{"formula": "amorphous HfO2 with 6.7 OH per nm²", "case": "F atom (bonded to Ta, and to Hf of the surface; F-Ta 2.05 Å, F-surface Hf 2.15 Å) of intact adsorbed TaF5, coverage 0.84 per nm²", "xc": "r²SCAN ΔSCF on r²SCAN+rVV10 geometries", "remark": "not checked against measurements; one small patch, and a learned potential made the glass", "F 1s binding energy shift with respect to the mean F bonded to Ta in the free TaF5 molecule (5 atoms) [eV]": -2.69, "ΔEIS(F 1s) relative to F bonded to Ta in gaseous TaF5, averaged over 5 such F atoms [eV]": -1.29, "ΔBE_final(F 1s) vs. F bonded to Ta in gas-phase TaF5, averaged over 5 atoms of this kind [eV]": -1.40}
{"formula": "clean Ru(0001)", "case": "F atom (in F3S; bonded to S; F-S 1.69 Å) of reacted SF4 (split into F3S (on Ru) and F (on Ru)), adsorbed at an areal density of 0.99/nm²", "xc": "PBEsol ΔSCF on r²SCAN+rVV10 geometries", "remark": "not checked against measurements; other products may be lower", "ΔEB(F 1s) + Φ(adsorbate-free surface), relative to the average over 4 F bonded to S in gaseous SF4 [eV]": -4.99}
{"formula": "bare In0.5Ga0.5As(110)", "case": "F atom (bonded to Ga of the surface) of reacted SF6 (split into F3S (with no bond to the surface), F (on In), F (on As) and F (on Ga)), coverage 0.69 per nm²", "xc": "HSE06 ΔSCF on r²SCAN+rVV10 geometries", "remark": "not checked against measurements; the alloy is an ordered stand-in; other products may be lower", "F 1s binding energy shift relative to F bonded to S in gas-phase SF6 [eV]": -6.01}
{"formula": "pristine InP (110) facet", "case": "F atom (bonded to Mo; one of 6 alike) of intact adsorbed MoF6, adsorbed at an areal density of 0.68/nm²", "xc": "r²SCAN ΔSCF on r²SCAN+rVV10 geometries", "remark": "not checked against measurements; less sure, as electrons probably drifted into a level that the hole pulls down", "F 1s binding energy shift relative to F bonded to Mo in gas-phase MoF6 [eV]": -3.83, "core-hole screening part of the F 1s CLS relative to F bonded to Mo in an isolated MoF6 molecule [eV]": -2.43}
{"formula": "amorphous Si3N4 surface with 4.3 NH2 and 4.3 NH groups per nm²", "case": "F atom (in C5HF6O2, which has no bond to the surface; bonded to C; one of 6 alike) of reacted hexafluoroacetylacetone (enol) (split into C5HF6O2 (with no bond to the surface) and H (on N)), adsorbed at an areal density of 0.86/nm²", "xc": "r²SCAN ΔSCF on r²SCAN+rVV10 geometries", "remark": "not checked against measurements; one small patch, and a learned potential made the glass; the surface is metastable, as it has a lower form; other products may be lower", "F 1s chemical shift relative to F bonded to C in gas-phase Hhfac, mean over 6 alike atoms [eV]": -2.37, "initial-state part of the F 1s shift (relative to F bonded to C in gaseous Hhfac, a mean over 6 such atoms) [eV]": -1.56, "final-state (screening) part of the F 1s shift (relative to F bonded to C in gaseous Hhfac, a mean over 6 such atoms) [eV]": -0.81}
{"formula": "amorphous Al2O3 with 7.2 F atoms/nm²", "case": "F atom (bonded to C, and to Al of the surface) of intact adsorbed hexafluorobutadiene, adsorbed at an areal density of 0.90/nm²", "xc": "PBEsol ΔSCF on r²SCAN+rVV10 geometries", "remark": "not checked against measurements; one small patch, and a learned potential made the glass; the surface is metastable, as it has a lower form", "F 1s BE relative to that of F bound to C in C4F6 vapor (1.35 Å from the adjacent heavy atom) [eV]": 0.92}
{"formula": "pristine NiAl (110) facet", "case": "F atom (bonded to 2 Al of the surface) of reacted SF4 (split into S (on Al and Ni), 2 × F (on Al and Ni) and 2 × F (on Al)), adsorbed at an areal density of 1.08/nm²", "xc": "r²SCAN ΔSCF on r²SCAN+rVV10 geometries", "remark": "not checked against measurements; other products may be lower", "ΔEB(F 1s) + Φ(adsorbate-free surface), relative to the average over 4 F bonded to S in gaseous SF4 [eV]": -4.14, "initial-state part of the F 1s shift (relative to F bonded to S in gaseous SF4, a mean over 4 such atoms, after adding the adsorbate-free surface's work function) [eV]": -1.03, "final-state (screening) part of the F 1s shift (relative to F bonded to S in gaseous SF4, a mean over 4 such atoms, after adding the adsorbate-free surface's work function) [eV]": -3.11}
{"formula": "fluorinated bixbyite Y2O3(111), with 3.1 bridging F per nm²", "case": "F atom (in C5HF6O2; bonded to C, and to Y of the surface) of reacted hexafluoroacetylacetone (enol) (split into C5HF6O2 (on Y) and H (on O)), coverage 0.52 per nm²", "xc": "PBEsol ΔSCF on r²SCAN+rVV10 geometries", "remark": "not checked against measurements; other products may be lower", "core-level F 1s binding-energy shift (relative to F bonded to C in gaseous Hhfac, F-C 1.35 Å) [eV]": -1.17}
{"formula": "bare AlN(10-10)", "case": "F atom (bonded to Al of the surface; the lower in binding energy of 2 such; one of 2 alike) of reacted hexafluorobutadiene (split into 3 × F (on Al) and C4F3 (on Al and N)), coverage 1.08 per nm²", "xc": "PBEsol ΔSCF on r²SCAN+rVV10 geometries", "remark": "not checked against measurements; other products may be lower", "core-level F 1s binding-energy shift (relative to F bonded to C in gaseous C4F6, a weighted mean over 6 such atoms) [eV]": -5.32}
{"formula": "hydroxylated wurtzite ZnO(10-10), with 3.0 terminal OH, 3.0 bridging OH and 3.0 H2O per nm²", "case": "F atom (in C5HF6O2; bonded to C; one of 6 alike) of reacted hexafluoroacetylacetone (enol) (split into C5HF6O2 (on Zn) and H (on O)), coverage 0.75 per nm²", "xc": "r²SCAN ΔSCF on r²SCAN+rVV10 geometries", "remark": "not checked against measurements; other products may be lower", "F 1s chemical shift relative to F bonded to C in gas-phase Hhfac, mean over 6 alike atoms [eV]": -1.37, "initial-state part of the F 1s shift (relative to F bonded to C in gaseous Hhfac, a mean over 6 such atoms) [eV]": -0.32, "final-state (screening) part of the F 1s shift (relative to F bonded to C in gaseous Hhfac, a mean over 6 such atoms) [eV]": -1.05}
{"formula": "Si0.5Ge0.5(100) with every Si–Ge dimer saturated by OH (on Si) and H (on Ge), adjacent dimers in a row oppositely oriented", "case": "F atom (bonded to B; one of 3 alike) of intact adsorbed BF3, adsorbed at an areal density of 0.82/nm²", "xc": "r²SCAN ΔSCF on r²SCAN+rVV10 geometries", "remark": "not checked against measurements; one random arrangement of the alloy", "F 1s binding energy shift relative to F bonded to B in gas-phase BF3 [eV]": -4.13, "initial-state contribution to the F 1s core-level shift relative to F bonded to B in gas-phase BF3 [eV]": -1.78, "core-hole screening part of the F 1s CLS relative to F bonded to B in an isolated BF3 molecule [eV]": -2.35}
{"formula": "bare Rh(111)", "case": "F atom (bonded to Ta, and to Rh of the surface; one of 2 alike) of intact adsorbed TaF5, coverage 1.01 per nm²", "xc": "PBEsol ΔSCF on r²SCAN+rVV10 geometries", "remark": "not checked against measurements", "ΔEB(F 1s) + Φ(adsorbate-free surface), relative to the average over 5 F bonded to Ta in gaseous TaF5 [eV]": -3.73}
{"formula": "zircon-type hafnium(IV) silicate", "case": "Al–F defect pair (Al_Si–F_O), charge 0, atom: F with 1 Al at 1.76 Å and 2 Hf at 2.18 to 2.43 Å, part of the defect", "xc": "r²SCAN ΔSCF", "remark": "such values missed their lab check, which had only other elements", "F 1s core-level binding energy shift relative to substitutional F on the O site in charge state +1 [eV]": -1.15, "initial-state term of ΔEB(F 1s) (reference: F on the O site, defect charge +1) [eV]": -1.16, "final-state component of the F 1s CLS (vs. F_O with q = +1) [eV]": 0.01}
{"formula": "HfZrO4", "sg": "Pc", "case": "F on O's site next to Sc on Hf's site, polar orthorhombic phase, Hf and Zr in alternate (001) planes, charge -2, on the O site with 2 Zr at 2.04 to 2.16 Å and 1 Hf at 2.13 Å, atom: F with 2 Zr at 2.20 to 2.25 Å, 1 Sc at 2.27 Å and 6 O at 2.53 to 2.83 Å, part of the defect", "xc": "HSE06 ΔSCF on r²SCAN geometries", "remark": "such values missed their lab check, which had only other elements", "F 1s core-level binding energy shift relative to substitutional F on the O site in charge state +1 [eV]": -0.96}
{"formula": "pristine hexagonal La2O3(0001)", "case": "F atom (in F5Mo; bonded to Mo; one of 2 alike) of reacted MoF6 (split into F5MoO (with O from the slab, on La) and F (on La)), adsorbed at an areal density of 0.83/nm²", "xc": "r²SCAN ΔSCF on r²SCAN+rVV10 geometries", "remark": "not checked against measurements; other products may be lower; a little less sure, as it converged slowly", "F 1s binding energy shift relative to F bonded to Mo in gas-phase MoF6 [eV]": -2.75, "core-hole screening part of the F 1s CLS relative to F bonded to Mo in an isolated MoF6 molecule [eV]": -1.89}
{"formula": "dried amorphous SiO2, with strained, exposed Si and 1.4 free OH per nm²", "case": "F atom (in C4F6; bonded to C; F-C 1.31 Å; one of 2 alike) of reacted hexafluorobutadiene (inserted into a surface Si-O bond), coverage 0.69 per nm²", "xc": "HSE06 ΔSCF on r²SCAN+rVV10 geometries", "remark": "not checked against measurements; one small patch, and a learned potential made the glass; the surface is metastable, as it has a lower form; other products may be lower", "core-level F 1s binding-energy shift relative to F bonded to C in gaseous C4F6, F-C 1.31 Å [eV]": -0.62}
{"formula": "NH/TiN(111) (1 ML, bulk-continuation N sites)", "case": "F atom (bonded to Ti of the surface; accepting an H bond from N; one of 2 alike) of reacted SF6 (split into F4S (with no bond to the surface) and 2 × F (on Ti)), adsorbed at an areal density of 1.08/nm²", "xc": "RPBE ΔSCF on r²SCAN+rVV10 geometries", "remark": "not checked against measurements; an idealized termination; other products may be lower", "F 1s binding energy shift relative to F bonded to S in gas-phase SF6 (work function of the adsorbate-free surface added) [eV]": -8.34}
{"formula": "clean Pt(111)", "case": "F atom (bonded to Pt of the surface) of the adsorbed product of the step MoF6 → MoF5* + F*, adsorbed at an areal density of 0.94/nm²", "xc": "PBEsol ΔSCF on r²SCAN+rVV10 geometries", "remark": "not checked against measurements; the program warned about the relaxation's electronic state; the product may have lower forms", "F 1s binding energy shift relative to F bonded to Mo in gas-phase MoF6 (work function of the adsorbate-free surface added) [eV]": -5.79}
{"formula": "bare CoSi2(111), ending in a Si-Co-Si trilayer", "case": "F atom (bonded to C; F-C 1.37 Å; one of 4 alike) of intact adsorbed hexafluorobutadiene, coverage 0.91 per nm²", "xc": "RPBE ΔSCF on r²SCAN+rVV10 geometries", "remark": "not checked against measurements; at best metastable, as a reacted form is lower", "EB(F 1s) plus adsorbate-free surface work function, minus EB of F bonded to C in gaseous C4F6 (F–C 1.31 Å) [eV]": -3.64}
{"formula": "clean W(110)", "case": "F atom (in C4F3; bonded to C; one of 3 alike) of reacted hexafluorobutadiene (split into 3 × F (on W) and C4F3 (on W)), adsorbed at an areal density of 0.88/nm²", "xc": "RPBE ΔSCF on r²SCAN+rVV10 geometries", "remark": "not checked against measurements; other products may be lower", "ΔEB(F 1s) + Φ(adsorbate-free surface), relative to the average over 6 F bonded to C in gaseous C4F6 [eV]": -3.95}
{"formula": "bare RuAl(110)", "case": "F atom (bonded to Ta; F-Ta 1.87 Å) of intact adsorbed TaF5, coverage 1.00 per nm²", "xc": "r²SCAN ΔSCF on r²SCAN+rVV10 geometries", "remark": "not checked against measurements", "ΔEB(F 1s) + Φ(adsorbate-free surface), relative to the average over 5 F bonded to Ta in gaseous TaF5 [eV]": -3.60, "initial-state part of the F 1s shift (relative to F bonded to Ta in gaseous TaF5, a mean over 5 such atoms, after adding the adsorbate-free surface's work function) [eV]": -0.85, "final-state (screening) part of the F 1s shift (relative to F bonded to Ta in gaseous TaF5, a mean over 5 such atoms, after adding the adsorbate-free surface's work function) [eV]": -2.75}